Simulation summary

1. BaCu9Si4 (I4/mcm): r²SCAN ρ_calc 7.05 g/cm3, signed distance to the hull of all other phases (positive above) -49 meV per atom, cohesive energy 4.20 eV per atom, Fermi-level density of states 0.16 per eV per atom
2. ScLuO2I2 (Pmm2): HSE06 computed energy gap 3.47 eV